At the PET-OMAD-S (machine-learned potential) level, Ca₅Bi₃ [No. 193] shows a lowest optical-branch frequency at the BZ center (negative for an imaginary mode) of 45.41 1/cm.